Relaxed structures from a DFT study of Li on Ga's site at the threading screw (c-type) dislocation in GaN (P63mc)

They can include metastable forms and reference structures, such as a clean host or a free molecule. Learned potentials proposed many of the starting structures, and made any amorphous part.

The defect in the dipole's cell (Ga335LiN336, charge -2), relaxed in r2SCAN:
672
Lattice="17.5781 -19.2567 2.5678 20.6375 19.2567 -2.5087 0 0 10.3674" pbc="T T T"
N 15.381 13.309 -1.398
N 16.964 10.541 -1.34
N 23.313 10.562 -1.303
N 24.899 13.325 -1.289
N 20.139 10.554 -1.243
N 18.55 13.314 -1.191
N 21.725 13.323 -1.16
N 23.298 16.091 -0.988
Ga 13.749 8.713 -0.918
Ga 26.525 8.716 -0.888
N 20.123 16.084 -0.949
Ga 15.345 11.47 -0.804
Ga 15.341 5.958 -0.657
Ga 24.923 5.981 -0.682
Ga 16.939 8.713 -0.684
Ga 23.33 8.725 -0.668
Ga 24.928 11.47 -0.731
Ga 20.134 8.72 -0.598
Ga 18.535 11.466 -0.62
Ga 21.731 11.471 -0.597
Ga 16.935 14.221 -0.578
Ga 18.538 5.969 -0.509
Ga 21.731 5.978 -0.514
Ga 20.127 14.217 -0.461
Ga 23.322 14.22 -0.508
Ga 23.326 3.241 -0.351
Ga 16.949 3.218 -0.326
Ga 20.141 3.227 -0.279
N 4.253 3.243 -0.248
Ga 18.515 16.964 -0.244
Ga 21.703 16.966 -0.224
Ga 12.196 0.463 0.024
Ga 15.381 0.469 -0.006
Ga 18.564 0.472 0.004
Ga 21.737 0.484 0.009
Ga 24.885 0.515 -0.024
N 32.812 3.217 0.027
N 7.496 3.233 0.061
N 9.264 0.389 0.237
Ga 2.631 2.289 0.234
Ga 23.387 -2.259 0.374
Ga 5.828 2.288 0.356
Ga 34.446 2.26 0.381
N 28.266 -3.153 0.463
Ga 13.823 -2.286 0.484
N 9.051 5.956 0.504
N 31.229 5.953 0.482
Ga 26.573 -2.233 0.593
Ga 31.242 2.178 0.61
N 29.573 3.193 0.621
N 10.618 8.712 0.694
N 29.656 8.721 0.739
Ga 24.985 -5.007 0.776
N 8.95 -3.152 0.781
N 10.737 3.219 0.811
N 7.432 -5.932 0.923
Ga 12.242 -5.031 0.911
Ga 10.634 -2.249 0.942
Ga 9.049 2.388 0.875
Ga 7.393 5.037 0.874
Ga 32.864 4.987 0.864
N 28.065 5.954 0.929
N 12.219 5.951 0.973
N 13.79 8.704 1.038
Ga 10.649 -7.784 1.145
Ga 26.573 -7.764 1.074
N 31.387 -3.153 1.131
Ga 8.986 7.788 1.149
N 26.487 8.724 1.068
Ga 28.161 -4.972 1.169
N 15.391 11.447 1.15
N 24.903 11.492 1.225
N 5.818 -3.168 1.32
N 26.486 3.171 1.321
Ga 29.713 4.978 1.307
N 15.367 5.926 1.3
N 24.898 5.954 1.273
N 16.961 8.692 1.271
N 23.313 8.72 1.287
N 18.555 11.464 1.334
Ga 29.742 -7.768 1.44
Ga 9.064 -4.993 1.367
N 13.796 3.142 1.441
Ga 10.581 5.031 1.392
N 18.546 5.937 1.446
N 21.724 5.949 1.441
N 20.136 8.708 1.356
N 21.728 11.479 1.357
N 16.983 14.223 1.375
N 23.314 14.25 1.447
Ga 7.479 -7.782 1.5
N 34.532 -3.17 1.508
Ga 29.749 -2.167 1.511
Ga 12.162 7.797 1.536
Ga 28.116 7.781 1.545
N 20.143 14.237 1.493
N 16.966 3.169 1.632
N 23.324 3.184 1.606
Ga 13.755 10.55 1.643
Ga 31.33 -5.007 1.672
N 7.166 -0.374 1.669
N 28.23 0.348 1.695
N 20.146 3.182 1.677
Ga 26.524 10.553 1.717
N 18.557 16.997 1.708
N 21.722 17.002 1.73
Ga 5.878 -5.037 1.788
N 4.17 -0.391 1.81
Ga 28.142 2.292 1.803
Ga 26.532 5.043 1.805
Ga 15.343 7.792 1.839
Ga 24.931 7.803 1.846
Ga 15.367 13.272 1.835
Ga 7.397 -2.256 1.894
N 1.032 -0.409 1.855
N 32.903 -0.372 1.868
N 36.082 -0.409 1.913
N 24.962 0.414 1.938
Ga 13.748 5.034 1.87
Ga 16.948 10.537 1.89
Ga 23.334 10.556 1.927
Ga 24.93 13.312 1.939
N 12.249 0.293 1.979
N 15.409 0.397 1.95
N 18.581 0.42 1.96
N 21.764 0.427 1.966
Ga 18.541 7.796 1.996
Ga 21.737 7.805 1.999
Ga 20.139 10.549 1.987
Ga 18.542 13.293 2.039
Ga 32.912 -2.277 2.137
N 29.511 -0.292 2.065
Ga 12.227 2.223 2.057
Ga 16.946 5.047 2.098
Ga 23.338 5.057 2.078
Ga 21.733 13.303 2.069
Ga 4.249 -2.281 2.191
N 2.623 2.353 2.191
Ga 20.143 5.054 2.161
Ga 23.323 16.056 2.239
N 15.403 -16.027 2.31
N 18.616 -16.021 2.254
N 17.012 -2.337 2.279
N 20.203 -2.325 2.259
N 23.407 -2.322 2.333
Ga 8.806 0.345 2.311
Ga 15.377 2.291 2.319
Ga 24.946 2.313 2.267
N 34.44 2.348 2.345
N 5.807 2.381 2.306
Ga 20.126 16.047 2.28
N 13.834 -2.362 2.436
Ga 18.561 2.303 2.396
Ga 21.751 2.31 2.39
N 17.003 -13.29 2.509
N 20.214 -13.283 2.514
N 18.61 -5.071 2.486
N 21.809 -5.062 2.531
N 18.608 -10.549 2.61
N 17.008 -7.815 2.634
N 20.211 -7.806 2.618
N 15.416 -5.083 2.587
N 26.644 -2.347 2.569
Ga 2.601 0.462 2.592
Ga 5.718 0.474 2.588
N 31.211 2.411 2.633
N 13.789 -13.296 2.667
N 23.426 -13.285 2.693
N 15.401 -10.557 2.691
N 21.815 -10.543 2.686
N 25.008 -5.049 2.731
Ga 17.002 -0.452 2.7
Ga 20.18 -0.443 2.699
Ga 23.372 -0.428 2.72
Ga 26.582 -0.427 2.72
Ga 34.484 0.444 2.683
Ga 31.364 0.527 2.672
Ga 37.653 0.453 2.666
Ga 17.01 -16.975 2.803
N 13.81 -7.822 2.8
N 23.412 -7.798 2.753
Ga 13.843 -0.459 2.755
N 8.964 2.272 2.831
N 7.423 5.064 2.828
N 32.842 5.059 2.824
N 12.197 -10.547 2.917
N 25.016 -10.545 2.916
N 12.231 -5.095 2.864
N 10.68 -2.423 2.902
N 26.602 -7.792 3.031
Ga 18.615 -3.201 2.977
Ga 21.805 -3.186 3.01
Ga 4.2 3.213 2.978
Ga 15.411 -14.237 3.132
Ga 18.604 -14.224 3.063
Ga 21.793 -14.218 3.149
N 10.609 -7.779 3.103
N 28.204 -5.059 3.127
Ga 15.442 -3.213 3.068
Ga 10.716 -0.537 3.11
N 9.032 7.773 3.108
Ga 17.013 -11.478 3.242
Ga 20.201 -11.466 3.243
Ga 17.026 -5.965 3.206
Ga 20.209 -5.95 3.182
Ga 25.009 -3.158 3.179
Ga 15.427 -8.73 3.347
Ga 18.613 -8.715 3.259
Ga 21.798 -8.703 3.323
Ga 23.395 -5.935 3.307
N 9.012 -4.997 3.328
Ga 7.376 3.183 3.273
Ga 32.84 3.165 3.254
N 29.631 5.003 3.276
Ga 13.822 -11.488 3.395
Ga 23.385 -11.462 3.403
N 29.785 -7.791 3.397
Ga 13.851 -5.983 3.387
Ga 12.301 -3.246 3.367
N 10.626 4.976 3.354
Ga 24.978 -8.701 3.535
N 7.435 -7.761 3.458
N 29.937 -2.481 3.461
N 12.203 7.759 3.495
N 28.068 7.78 3.503
Ga 12.236 -8.722 3.575
Ga 26.565 -5.937 3.598
N 31.419 -5.082 3.621
N 13.789 10.536 3.599
Ga 10.647 -11.494 3.686
Ga 10.655 -5.946 3.731
N 5.849 -4.985 3.746
Ga 28.204 -3.221 3.69
Ga 8.978 5.934 3.728
Ga 31.281 5.914 3.708
N 26.49 10.556 3.674
N 27.946 2.254 3.76
N 13.792 4.991 3.828
N 26.454 5.041 3.76
N 15.373 7.77 3.795
N 24.893 7.801 3.8
N 16.963 10.54 3.844
N 15.377 13.308 3.788
Ga 9.063 -8.713 3.905
Ga 28.152 -8.699 3.865
N 7.433 -2.174 3.853
Ga 29.663 3.154 3.884
N 18.549 7.783 3.95
Ga 10.573 8.714 3.921
N 20.14 10.551 3.941
N 23.314 10.561 3.881
N 24.9 13.323 3.895
Ga 29.752 -5.949 4.024
Ga 9.079 -3.173 3.985
N 12.239 2.18 4.002
Ga 10.563 3.144 4.003
N 23.298 5.04 4.031
N 21.722 7.796 3.953
Ga 29.703 8.698 3.966
N 18.552 13.308 3.993
N 21.726 13.322 4.024
Ga 7.479 -5.941 4.15
N 33.002 -2.275 4.079
N 4.261 -2.234 4.147
Ga 29.727 -0.699 4.138
N 16.961 5.016 4.052
N 20.132 5.03 4.114
N 24.86 2.282 4.217
Ga 12.152 5.942 4.2
Ga 28.118 5.941 4.155
N 20.126 16.082 4.235
N 23.3 16.09 4.195
N 15.377 2.249 4.273
N 21.716 2.277 4.344
Ga 13.748 8.713 4.266
Ga 26.527 8.712 4.296
Ga 31.397 -3.284 4.388
N 18.55 2.267 4.35
Ga 15.343 11.47 4.381
Ga 5.897 -3.181 4.544
N 2.654 0.503 4.544
N 5.854 0.536 4.521
Ga 15.341 5.958 4.526
Ga 24.924 5.98 4.502
Ga 16.938 8.713 4.5
Ga 23.331 8.724 4.516
Ga 24.929 11.468 4.453
N 31.309 0.373 4.621
N 34.519 0.496 4.619
N 37.686 0.494 4.618
Ga 26.509 3.246 4.55
Ga 20.135 8.719 4.586
Ga 18.536 11.464 4.564
Ga 21.732 11.47 4.587
Ga 16.936 14.215 4.608
Ga 34.522 -3.221 4.744
N 13.773 -0.509 4.711
N 16.969 -0.491 4.655
N 20.145 -0.482 4.653
N 23.293 -0.479 4.671
N 26.362 -0.494 4.67
Ga 13.739 3.205 4.663
Ga 18.538 5.969 4.675
Ga 21.732 5.978 4.67
Ga 20.126 14.216 4.722
Ga 23.323 14.219 4.676
N 17.007 -16.915 4.761
Ga 23.323 3.242 4.833
N 18.594 -3.228 4.933
Ga 7.506 -0.406 4.907
Ga 27.974 0.508 4.885
N 4.252 3.243 4.936
Ga 16.948 3.218 4.858
Ga 20.139 3.228 4.904
Ga 18.513 16.965 4.933
N 18.606 -14.174 5.018
N 15.389 -3.235 5.025
N 21.797 -3.222 4.967
Ga 4.259 -0.45 5.043
Ga 21.704 16.966 4.959
N 15.405 -14.183 5.088
N 21.804 -14.164 5.103
N 20.21 -5.964 5.137
N 25.008 -3.214 5.139
Ga 1.057 -0.459 5.084
Ga 32.91 -0.499 5.095
Ga 36.084 -0.465 5.149
N 10.465 -0.406 5.091
N 17.006 -11.445 5.196
N 20.21 -11.437 5.196
N 18.609 -8.705 5.213
N 17.003 -5.971 5.161
Ga 12.195 0.463 5.207
Ga 15.38 0.469 5.178
Ga 18.561 0.472 5.188
Ga 21.729 0.485 5.193
Ga 24.868 0.514 5.161
N 7.496 3.234 5.245
N 32.76 3.161 5.218
N 15.403 -8.712 5.301
N 21.815 -8.702 5.278
N 13.795 -5.97 5.344
N 23.418 -5.96 5.264
N 12.167 -3.211 5.331
N 13.802 -11.455 5.351
N 23.413 -11.444 5.358
N 9.264 0.39 5.42
Ga 2.63 2.289 5.418
Ga 15.4 -16.069 5.538
Ga 18.595 -16.053 5.482
N 12.198 -8.713 5.533
N 25.018 -8.711 5.493
Ga 17.004 -2.285 5.508
Ga 20.192 -2.278 5.487
Ga 5.827 2.289 5.54
N 10.605 -11.48 5.645
N 26.622 -5.949 5.557
N 28.236 -3.166 5.639
Ga 23.381 -2.259 5.558
Ga 34.432 2.25 5.576
Ga 17.004 -13.31 5.738
Ga 20.191 -13.296 5.743
N 10.591 -5.944 5.691
Ga 18.609 -5.036 5.715
Ga 13.823 -2.286 5.668
N 31.218 5.939 5.666
N 9.051 5.958 5.687
Ga 18.604 -10.548 5.84
N 28.199 -8.719 5.823
Ga 20.203 -7.787 5.847
Ga 15.423 -5.044 5.817
Ga 21.799 -5.025 5.76
Ga 26.566 -2.225 5.781
N 29.552 3.158 5.828
Ga 13.819 -13.324 5.893
Ga 23.376 -13.297 5.919
Ga 15.417 -10.561 5.92
Ga 21.792 -10.54 5.914
N 9.02 -8.711 5.862
Ga 17.015 -7.798 5.864
N 10.619 8.715 5.878
N 29.655 8.717 5.923
Ga 13.829 -7.804 6.03
Ga 23.392 -7.778 5.982
N 29.791 -5.942 5.981
Ga 24.984 -5.005 5.958
N 8.95 -3.152 5.964
Ga 31.201 2.114 5.985
N 10.737 3.22 5.994
Ga 12.232 -10.566 6.144
Ga 24.98 -10.543 6.144
N 7.432 -5.933 6.107
Ga 12.242 -5.032 6.095
Ga 10.634 -2.249 6.126
Ga 9.049 2.389 6.059
Ga 7.393 5.038 6.058
Ga 32.846 4.959 6.052
N 28.064 5.945 6.109
N 12.219 5.953 6.157
N 13.79 8.708 6.222
Ga 10.649 -7.785 6.329
Ga 26.571 -7.765 6.259
N 31.377 -3.15 6.316
Ga 8.987 7.79 6.333
N 26.487 8.722 6.252
N 15.388 11.456 6.335
Ga 28.157 -4.967 6.36
N 24.903 11.491 6.409
N 5.818 -3.169 6.503
N 26.464 3.179 6.505
Ga 29.709 4.961 6.508
N 15.367 5.928 6.484
N 24.894 5.957 6.456
N 16.96 8.695 6.454
N 20.135 8.709 6.54
N 23.311 8.721 6.47
N 18.553 11.468 6.518
N 21.727 11.48 6.541
Ga 29.74 -7.767 6.624
Ga 9.064 -4.994 6.55
N 13.795 3.143 6.624
Ga 10.581 5.032 6.576
N 18.545 5.939 6.63
N 21.722 5.951 6.624
N 16.98 14.231 6.562
N 23.314 14.25 6.631
Ga 7.48 -7.784 6.684
N 34.536 -3.188 6.697
Ga 29.751 -2.118 6.692
Ga 12.162 7.799 6.72
Ga 28.116 7.775 6.729
N 20.142 14.237 6.676
N 16.964 3.17 6.815
N 23.316 3.187 6.79
Ga 13.754 10.555 6.826
Ga 31.327 -4.997 6.858
N 7.167 -0.375 6.852
N 28.148 0.34 6.854
N 20.142 3.183 6.861
Ga 26.525 10.552 6.901
N 18.558 16.998 6.889
N 21.721 17.002 6.914
Ga 5.878 -5.038 6.971
N 1.04 -0.409 7.038
N 4.173 -0.392 6.993
N 32.967 -0.401 6.998
Ga 28.1 2.275 7.009
Ga 26.526 5.046 6.993
Ga 15.343 7.794 7.023
Ga 24.93 7.804 7.03
Ga 15.361 13.285 7.017
Ga 7.398 -2.257 7.078
N 36.103 -0.408 7.101
N 29.471 -0.222 7.13
N 15.408 0.397 7.134
N 18.578 0.421 7.144
N 21.757 0.428 7.15
N 24.947 0.417 7.123
Ga 13.748 5.035 7.053
Ga 16.945 10.541 7.073
Ga 23.333 10.557 7.11
Ga 24.93 13.312 7.122
N 12.249 0.293 7.163
Ga 12.227 2.223 7.241
Ga 18.54 7.798 7.18
Ga 21.736 7.806 7.183
Ga 20.137 10.551 7.171
Ga 18.538 13.297 7.222
Ga 32.917 -2.245 7.32
Ga 16.945 5.048 7.281
Ga 20.141 5.055 7.344
Ga 23.335 5.059 7.262
Ga 21.732 13.304 7.252
N 18.612 -16.022 7.438
Ga 4.25 -2.282 7.375
N 20.201 -2.326 7.443
N 2.625 2.353 7.375
Ga 23.322 16.056 7.422
N 15.392 -16.032 7.495
N 17.011 -2.337 7.463
N 23.404 -2.322 7.518
Ga 8.807 0.345 7.494
Ga 15.377 2.291 7.503
Ga 24.934 2.314 7.452
N 34.443 2.348 7.533
N 5.808 2.381 7.49
Ga 20.125 16.048 7.461
N 13.834 -2.362 7.62
Ga 18.559 2.303 7.58
Ga 21.747 2.311 7.574
N 16.998 -13.293 7.692
N 20.212 -13.283 7.697
N 18.609 -5.073 7.67
N 21.809 -5.062 7.715
N 13.775 -13.313 7.849
N 18.606 -10.551 7.794
N 17.006 -7.818 7.818
N 20.21 -7.807 7.802
N 15.415 -5.084 7.771
N 26.639 -2.337 7.761
Ga 34.461 0.426 7.847
Ga 2.605 0.462 7.775
Ga 5.72 0.474 7.772
Ga 37.66 0.454 7.85
N 23.426 -13.284 7.877
N 15.396 -10.563 7.875
N 21.815 -10.543 7.869
N 23.413 -7.797 7.937
N 25.009 -5.046 7.914
Ga 13.843 -0.46 7.939
Ga 17.001 -0.453 7.884
Ga 20.177 -0.444 7.884
Ga 23.365 -0.428 7.903
Ga 26.573 -0.42 7.916
N 31.194 2.484 7.888
Ga 17.005 -16.976 7.988
N 13.808 -7.824 7.984
N 12.231 -5.096 8.048
Li 31.573 0.613 7.961
N 8.965 2.272 8.015
N 7.424 5.064 8.012
N 32.857 5.086 8.003
N 12.193 -10.553 8.1
N 25.017 -10.541 8.1
N 10.68 -2.423 8.086
Ga 18.602 -14.224 8.247
N 26.606 -7.781 8.217
Ga 18.614 -3.202 8.161
Ga 21.804 -3.186 8.194
Ga 4.201 3.214 8.162
Ga 15.405 -14.241 8.317
Ga 21.792 -14.217 8.333
N 10.609 -7.781 8.287
N 28.212 -5.023 8.321
Ga 15.441 -3.214 8.252
Ga 10.716 -0.537 8.294
N 9.033 7.774 8.291
Ga 17.01 -11.48 8.426
Ga 20.2 -11.466 8.426
Ga 18.612 -8.716 8.443
Ga 17.025 -5.967 8.389
Ga 20.209 -5.951 8.365
Ga 25.011 -3.158 8.361
Ga 32.833 3.178 8.427
Ga 15.425 -8.734 8.53
Ga 21.799 -8.703 8.507
Ga 23.397 -5.934 8.49
N 9.012 -4.998 8.512
Ga 7.377 3.183 8.457
N 10.626 4.976 8.538
N 29.62 5.038 8.463
Ga 13.816 -11.499 8.579
Ga 23.386 -11.46 8.587
N 7.436 -7.763 8.642
N 29.786 -7.781 8.581
Ga 13.851 -5.985 8.571
Ga 12.301 -3.247 8.551
N 29.953 -2.385 8.645
Ga 24.982 -8.696 8.719
N 12.203 7.76 8.678
N 28.064 7.79 8.686
Ga 12.235 -8.726 8.759
Ga 26.574 -5.92 8.779
N 31.415 -5.055 8.809
N 13.79 10.537 8.783
Ga 10.644 -11.503 8.872
Ga 10.654 -5.947 8.914
N 5.849 -4.985 8.93
Ga 28.237 -3.166 8.868
N 26.451 5.047 8.946
Ga 8.979 5.934 8.911
Ga 31.284 5.918 8.886
N 26.488 10.559 8.857
Ga 28.154 -8.694 9.048
N 7.433 -2.175 9.037
N 27.951 2.265 8.95
Ga 29.684 3.159 9.011
N 13.793 4.991 9.011
N 15.374 7.77 8.979
N 24.891 7.804 8.984
Ga 9.063 -8.715 9.089
Ga 29.833 -0.496 9.114
N 18.549 7.784 9.133
N 21.721 7.797 9.137
Ga 10.574 8.714 9.105
Ga 29.702 8.701 9.148
Ga 29.754 -5.937 9.205
Ga 9.079 -3.174 9.169
N 12.239 2.18 9.186
Ga 10.564 3.144 9.187
N 16.961 5.016 9.236
N 23.297 5.041 9.215
Ga 7.479 -5.942 9.334
N 4.261 -2.235 9.331
N 32.998 -2.243 9.279
N 20.133 5.03 9.298
Ga 28.114 5.95 9.339
N 24.865 2.283 9.404
Ga 12.152 5.942 9.384
N 15.378 2.25 9.457
N 18.551 2.267 9.534
N 21.718 2.277 9.528
Ga 31.385 -3.243 9.558
Ga 5.897 -3.181 9.728
N 2.653 0.503 9.728
N 5.854 0.536 9.704
Ga 26.518 3.245 9.729
N 16.971 -0.49 9.839
N 20.15 -0.481 9.838
N 34.51 0.493 9.815
N 37.686 0.495 9.804
Ga 13.74 3.205 9.847
N 17.012 -16.912 9.944
Ga 34.517 -3.207 9.919
N 13.773 -0.509 9.895
N 23.306 -0.478 9.856
N 26.396 -0.489 9.882
N 31.303 0.485 9.931
N 18.596 -3.227 10.117
Ga 7.506 -0.406 10.091
Ga 28.04 0.47 10.073
N 18.609 -14.173 10.202
N 15.39 -3.234 10.209
N 21.801 -3.221 10.151
Ga 4.259 -0.45 10.226
Ga 32.867 -0.453 10.242
N 15.409 -14.18 10.272
N 21.805 -14.164 10.287
N 17.005 -5.969 10.344
N 20.211 -5.963 10.32
N 25.014 -3.216 10.322
Ga 1.057 -0.459 10.267
Ga 36.08 -0.466 10.321
N 10.465 -0.406 10.275
N 17.008 -11.444 10.38
N 20.211 -11.436 10.38
N 18.611 -8.704 10.396
N 23.42 -5.959 10.447
N 13.807 -11.445 10.533
N 23.414 -11.444 10.541
N 15.405 -8.708 10.484
N 21.816 -8.701 10.461
N 13.796 -5.969 10.528
N 12.167 -3.21 10.515
Ga 15.4 -16.069 10.718
Ga 18.597 -16.051 10.665
N 12.199 -8.71 10.716
N 25.02 -8.709 10.676
N 26.626 -5.945 10.739
Ga 17.006 -2.285 10.692
Ga 20.195 -2.277 10.67
N 10.606 -11.471 10.828
Ga 17.007 -13.309 10.921
Ga 20.193 -13.296 10.926
N 10.592 -5.942 10.874
Ga 18.61 -5.035 10.899
Ga 21.8 -5.024 10.943
Ga 18.605 -10.547 11.023
N 9.02 -8.708 11.045
N 28.2 -8.718 11.006
Ga 17.017 -7.796 11.047
Ga 20.204 -7.786 11.031
Ga 15.424 -5.043 11
Ga 13.826 -13.313 11.074
Ga 23.377 -13.297 11.103
Ga 15.42 -10.555 11.103
Ga 21.793 -10.539 11.098
Ga 13.83 -7.802 11.213
Ga 23.393 -7.778 11.165
N 29.797 -5.943 11.163
Ga 12.234 -10.562 11.326
Ga 24.981 -10.542 11.327
